First-principles data

Mg$_{2}$Sc$_{2}$Au in No. 139
functional: PET-OMat-S (machine-learned potential)
modulus of rigidity (Hill average): 24.71 GPa
E$_{Hill}$: 64.12 GPa
c$_{11}$: 76.97 GPa
c$_{12}$: 33.40 GPa
c$_{13}$: 48.36 GPa
c$_{33}$: 60.81 GPa

Ga3AlTeSe3 in P3m1
functional: PET-OMAD-S+D3(BJ) (machine-learned potential)
modulus of rigidity (Hill average): 21.16 GPa
E$_{Hill}$: 53.35 GPa
c$_{11}$: 88.15 GPa
c$_{12}$: 26.83 GPa
c$_{13}$: 15.64 GPa
c$_{33}$: 54.35 GPa

SrPd3Au2 in P6/mmm
functional: PET-OMat-S (machine-learned potential)
modulus of rigidity (Hill average): 41.64 GPa
E$_{Hill}$: 109.6 GPa
c$_{11}$: 140.4 GPa
c$_{12}$: 64.44 GPa
c$_{13}$: 75.13 GPa
c$_{33}$: 201.4 GPa

Ru$_{7}$Co in No. 225
functional: DFT (r2SCAN)
remark: doubtful
modulus of rigidity (Hill average): 200.9 GPa
E$_{Hill}$: 499.8 GPa
c$_{44}$: 249.9 GPa
Poisson's ratio (Voigt–Reuss–Hill average): 0.244
longitudinal sound velocity v$_{l}$ (polycrystalline): 7.005 km s⁻¹
polycrystalline transverse sound velocity: 4.078 km s⁻¹

Mo$_{7}$Ni in No. 10
functional: EAM (force field)
modulus of rigidity (Hill average): 109.4 GPa
E$_{Hill}$: 282.4 GPa
Poisson's ratio (Voigt–Reuss–Hill average): 0.291
longitudinal sound velocity v$_{l}$ (polycrystalline): 6.118 km s⁻¹
polycrystalline transverse sound velocity: 3.323 km s⁻¹
Debye characteristic temperature from elastic data: 444.6 K

BaSrCa$_{2}$Bi$_{2}$O in No. 107
functional: DFT (PBEsol)
modulus of rigidity (Hill average): 26.66 GPa
E$_{Hill}$: 65.75 GPa
c$_{11}$: 82.70 GPa
c$_{12}$: 31.68 GPa
c$_{13}$: 21.63 GPa

ordered RbMg$_{0.5}$Hg$_{0.5}$F$_{3}$ in No. 225
functional: DFT (LDA)
modulus of rigidity (Hill average): 26.90 GPa
E$_{Hill}$: 72.38 GPa
c$_{11}$: 130.8 GPa
c$_{12}$: 51.42 GPa
c$_{44}$: 20.63 GPa

ScInSe$_{3}$ in No. 160, in the unit cell of YInSe$_{3}$
functional: rev-vdW-DF2
modulus of rigidity (Hill average): 14.80 GPa
E$_{Hill}$: 35.58 GPa
c$_{11}$: 62.34 GPa
c$_{12}$: 16.90 GPa
c$_{13}$: 6.02 GPa

KRuF$_{6}$ in No. 148
functional: PET-OMat-S (machine-learned potential)
modulus of rigidity (Hill average): 6.01 GPa
E$_{Hill}$: 15.96 GPa
c$_{11}$: 23.94 GPa
c$_{12}$: 12.99 GPa
c$_{13}$: 9.06 GPa
c$_{33}$: 29.06 GPa

CdHgZnTe3 in P3m1
functional: DFT (PBEsol)
modulus of rigidity (Hill average): 16.07 GPa
E$_{Hill}$: 42.96 GPa
c$_{11}$: 67.49 GPa
c$_{12}$: 32.22 GPa
c$_{13}$: 29.28 GPa
c$_{33}$: 77.07 GPa

MgNi$_{6}$As$_{4}$ in No. 187
functional: PET-OMat-S (machine-learned potential)
modulus of rigidity (Hill average): 32.93 GPa
E$_{Hill}$: 91.42 GPa
c$_{11}$: 195.1 GPa
c$_{12}$: 120.8 GPa
c$_{13}$: 105.1 GPa
c$_{33}$: 178.5 GPa

PtSeO$_{4}$ in No. 63
functional: CHGNet 0.3.0 (machine-learned potential)
remark: doubtful: the cell is unstable against strain in DFT
modulus of rigidity (Hill average): 34.33 GPa
E$_{Hill}$: 91.72 GPa
Poisson's ratio (Voigt–Reuss–Hill average): 0.336
longitudinal sound velocity v$_{l}$ (polycrystalline): 4.323 km s⁻¹
polycrystalline transverse sound velocity: 2.150 km s⁻¹
Debye characteristic temperature from elastic data: 308.7 K

UBi2 in Pnma
functional: MACE-MPA-0 (machine-learned potential)
modulus of rigidity (Hill average): 26.46 GPa
E$_{Hill}$: 68.80 GPa
Poisson's ratio (Voigt–Reuss–Hill average): 0.300
longitudinal sound velocity v$_{l}$ (polycrystalline): 2.770 km s⁻¹
polycrystalline transverse sound velocity: 1.481 km s⁻¹
Debye characteristic temperature from elastic data: 158.3 K

ordered CdS$_{0.5}$Se$_{0.25}$Te$_{0.25}$ in No. 121
functional: Stillinger-Weber (force field)
modulus of rigidity (Hill average): 31.55 GPa
E$_{Hill}$: 79.21 GPa
maximum zone-centre phonon frequency ω$_{max}$ of the modelled cell: 364.7 cm⁻¹
energy per atom referenced to the P$\bar{4}$m2 atomic arrangement: 1.110 meV atom⁻¹
Poisson's ratio (Voigt–Reuss–Hill average): 0.255
longitudinal sound velocity v$_{l}$ (polycrystalline): 4.216 km s⁻¹

Mg2Hg2STe3 in P3m1
functional: MACE-MPA-0+D3(BJ) (machine-learned potential)
modulus of rigidity (Hill average): 12.99 GPa
E$_{Hill}$: 35.25 GPa
c$_{11}$: 61.06 GPa
c$_{12}$: 36.69 GPa
c$_{13}$: 27.27 GPa
c$_{33}$: 64.56 GPa

hexagonal diamond Si in P63/mmc
functional: Tersoff (force field)
modulus of rigidity (Hill average): 51.96 GPa
E$_{Hill}$: 132.4 GPa
c$_{11}$: 172.3 GPa
c$_{12}$: 69.27 GPa
c$_{13}$: 51.80 GPa
c$_{33}$: 189.8 GPa
experiment: Si (Fd-3m): shear modulus 68.9 GPa; Si (diamond cubic, Fd-3m): Young's modulus 179 GPa (298 K)